Within GGA-PBEsol, Hf₄Ti₂Ta₆Re₃Au₄ (Cmmm) is found to have an elastic shear modulus of 80 GPa and a Young's modulus E of 211 GPa. Within r²SCAN+U, La₁₆Ni₇VO₂₄F₁₆ (P1) is found to have an elastic shear modulus of 47 GPa and a Young's modulus E of 122 GPa. GdIn₁₆CrAs₆Se₃₆ (P1) was studied in r²SCAN+rVV10, where its elastic shear modulus equals 12 GPa and its Young's modulus E equals 31 GPa. W₁₇Re₁₂ (I-43m) was studied in r²SCAN, where its elastic shear modulus equals 91 GPa and its Young's modulus E equals 251 GPa.